DFT results

crystal	space group	expt.	functional	result
magnesium bismuthate (Bi2MgO6)	P4_2/mnm	-	r2SCAN	D_calc 7.81 g/cm^3; decomposition energy (negative if stable) 14 meV/atom; energy of cohesion 3.98 eV per atom
LiGd4O2N3	C2/m	-	r2SCAN	D_calc 7.99 g/cm^3; decomposition energy (negative if stable) 50 meV/atom; energy of cohesion 6.02 eV per atom
LiY2FeO6	P2_1/c	-	PBE	D_calc 5.17 g/cm^3; decomposition energy (negative if stable) -38 meV/atom; energy of cohesion 5.90 eV per atom
CaHgF4	P4/mmm	-	r2SCAN	D_calc 6.32 g/cm^3; decomposition energy (negative if stable) 1 meV/atom; energy of cohesion 3.94 eV per atom
Li2PdTl	I4/mmm	-	r2SCAN	D_calc 8.29 g/cm^3; decomposition energy (negative if stable) 33 meV/atom; D(EF) 0.29 per eV per atom
CrTiNbO6	P4_2nm	-	r2SCAN+U	D_calc 4.97 g/cm^3; decomposition energy (negative if stable) 7 meV/atom
K3Au3P2	R-3m	-	PBE	D_calc 5.68 g/cm^3; decomposition energy (negative if stable) -94 meV/atom; energy of cohesion 2.85 eV per atom
LiInSe2	Pna21	density = 4.47 g/cm³ (orthorhombic)	r2SCAN	D_calc 4.39 g/cm^3; decomposition energy (negative if stable) -71 meV/atom; energy of cohesion 3.31 eV per atom
Li5Fe3O8	P2/m	-	r2SCAN+U	D_calc 3.94 g/cm^3; decomposition energy (negative if stable) 55 meV/atom; D(EF) 0.10 per eV per atom
Co2SbAs3	P-1	-	PBE	D_calc 7.63 g/cm^3; decomposition energy (negative if stable) 22 meV/atom; energy of cohesion 3.88 eV per atom; D(EF) 0.04 per eV per atom
Rb4Pb2Hf3O7	P-1	-	r2SCAN+rVV10	D_calc 5.91 g/cm^3; decomposition energy (negative if stable) 55 meV/atom; energy of cohesion 5.62 eV per atom
Ti4Fe3Rh	Im-3m	-	PBE	D_calc 7.11 g/cm^3; decomposition energy (negative if stable) 25 meV/atom; energy of cohesion 5.68 eV per atom; D(EF) 0.63 per eV per atom
Sc2Hf2CuP4	P-6m2	-	r2SCAN	D_calc 6.78 g/cm^3; decomposition energy (negative if stable) 25 meV/atom; energy of cohesion 5.61 eV per atom; D(EF) 0.29 per eV per atom
LaNi4Zn	P-6m2	-	r2SCAN	D_calc 8.36 g/cm^3; decomposition energy (negative if stable) -1 meV/atom; energy of cohesion 4.29 eV per atom; D(EF) 0.67 per eV per atom
Cr2VF6	C2	-	PBE+U	D_calc 3.70 g/cm^3
Eu2RhSi3	Pmm2	-	r2SCAN	D_calc 6.37 g/cm^3; decomposition energy (negative if stable) 63 meV/atom; energy of cohesion 4.72 eV per atom; D(EF) 0.75 per eV per atom